Computed values

Within MACE-MPA-0+D3(BJ) (machine-learned potential), SnGe2S4O2 (space group P1) is found to have a bulk modulus B of 31 GPa.

Within PET-OMat-S+D3(BJ) (machine-learned potential), Na4Ni2AlGaF14 (space group #12) (remark: not the ground state) is found to have a bulk modulus B of 68 GPa.

Within SevenNet-0 (machine-learned potential), GeSnO4 (space group #47) is found to have a bulk modulus B of 190 GPa.

Within GGA-PBEsol, BeAlCo2 (space group #225) is found to have a bulk modulus B of 201 GPa.

Hf2Zr3N5 (space group #12) was studied in MACE-MPA-0 (machine-learned potential), where its bulk modulus B equals 260 GPa.

Si4Sn3Ge (space group #42) was studied in PET-OMat-S (machine-learned potential), where its bulk modulus B equals 57 GPa.

In2AlGaN4 (space group #6) was studied in GFN1-xTB (tight binding), where its bulk modulus B equals 85 GPa.

Within r²SCAN, CdSnAsP (space group #9) is found to have a bulk modulus B of 60 GPa.